According to r2SCAN, Ba2InRuO6 [P-3m1] has a nearest neighbours (Ru–O) of 1.94 Å, a nearest neighbours (In–O) of 2.09 Å and a nearest neighbours (Ba–O) of 2.82 Å.